crystal & space group & method & real dielectric function ε$_1$(633 nm) & imaginary part of the relative permittivity at 633 nm \\
\hline
SrIrSi & P2$_1$3 & DFT-r2SCAN & 7.0 & 21 \\
La6Si2SbTe3 & C2/m & r²SCAN+rVV10 & 7.5 & 7.0 \\
Nb$_2$AuIn & I4/mmm & DFT-r2SCAN & 4.9 & 21 \\
LaNi$_2$Cu$_{10}$ & Fmmm & DFT-r2SCAN & -7.7 & 18 \\
Zr$_6$IrSe$_2$ & P-62m & DFT-r2SCAN & -2.6 & 27 \\
Ti$_3$AuC & Cmcm & DFT-r2SCAN & -1.3 & 19 \\
SrAuAs$_2$ & Cmcm & DFT-r2SCAN & 0.51 & 7.3 \\
ScIr$_4$ZnGa$_2$ & P4/mmm & DFT-r2SCAN & 9.7 & 15 \\